{"compound": "α-cristobalite SiO2(101) with 4.9 single silanols per nm²", "system": "reaction O-Sn(NMe2)3* + H2O → O-Sn(NMe2)2(OH)* + HNMe2 (co-reactant's ligand exchange; following O-H* + Sn(NMe2)4 → O-Sn(NMe2)3* + HNMe2; the grafted Sn is bonded to one O of the surface), 1.63 nm² cell", "method": "r2SCAN+rVV10", "lower bound on ν‡ (imaginary mode, absolute value) [cm^-1]": 428}